Computed values

* S1 Ta2 in No. 57: r²SCAN compression modulus 159 GPa
* Fe2 Si2 Y1 in No. 139: r2SCAN+rVV10 compression modulus 132 GPa
* B1 S1 Se2 Tl3 in No. 11: r2SCAN+rVV10 compression modulus 22 GPa
* Ni2 Sc3 Zn9 in No. 71: r²SCAN compression modulus 101 GPa